DFT results

MACE-MPA-0 (machine-learned potential) gives Sb_Ge (site 2 of 6) in ordered Sn0.3Ge0.6Si0.1 (space group Cm, No. 8) (1 out of 18) a substitution energy of 0.30 eV.

DFT (LDA) gives Ni_Zn in CaZnIn (space group P31m, No. 157) (1 out of 9) (remark: doubtful: it includes the strain energy of another functional's geometry) a substitution energy of 0.47 eV.

hybrid DFT (HSE06) gives Sc substituting for Nb (4-fold site) in γ-Nb4N3 (space group I4/mmm) (1 in 20) a substitution energy of -0.51 eV.

PET-OMat-S (machine-learned potential) predicts that Au_Cu in CuIn5 (space group I4/mcm, No. 140) (1 out of 4) has a substitution energy of -0.69 eV.

mBEEF predicts that Mo_Si in elemental silicon-III (1 out of 64) (remark: doubtful: it includes the strain energy of another functional's geometry) has a substitution energy of 2.09 eV.

r²SCAN+rVV10 predicts that Cd substituting for Al in RuCu3Al8 (space group Pm-3m) (1 in 32) has a substitution energy of 1.06 eV.

DFT (r2SCAN) gives Sr_Ba (site 2 of 2) in Ba2SiTe4 (space group P21/m, No. 11) (1 out of 8) a substitution energy of 0.56 eV.

MACE-MPA-0 (machine-learned potential) predicts that Hg substituting for Au in Pd2NiAu (space group P4/mmm) (1 in 8) has a substitution energy of -0.14 eV.

DFT (PBEsol) gives N_O (6-fold site) in BaLaFeNbO6 (space group I-4, No. 82) (1 out of 24) a substitution energy of 3.00 eV.

PET-OMat-S (machine-learned potential) gives Zr_Hf in Hf3VC4 (space group Pm-3m, No. 221) (1 out of 12) a substitution energy of 0.27 eV.

DFT (PBEsol) gives Mo_Ta (15-fold site) in Ta3GaC (space group Cmcm, No. 63) (1 out of 18) a substitution energy of 0.64 eV.

DFT (PBEsol) gives Mg_Ni in CaF2-type nickel disilicide (1 out of 16) a substitution energy of 3.91 eV.

optPBE-vdW gives P_S (site 2 of 6) in ordered Cd0.375Zn0.625S0.75Te0.25 (space group P3m1, No. 156) (1 out of 18) (remark: doubtful: it includes the strain energy of another functional's geometry) a substitution energy of 2.06 eV.

r²SCAN+D3(BJ)-ATM predicts that Ba substituting for La in LaCuHf2N4 (space group Cmcm) (1 in 6) has a substitution energy of 2.70 eV.

BLYP gives In_Ga (next to 2 As and 2 Se) in AgGa3As2Se2 (space group P-4m2, No. 115) (1 out of 12) (remark: doubtful: it includes the strain energy of another functional's geometry) a substitution energy of 0.11 eV.

DFT (r2SCAN) predicts that C substituting for As (next to 2 B) in InGaBAs3 (space group Imm2) (1 in 15) has a substitution energy of 1.98 eV.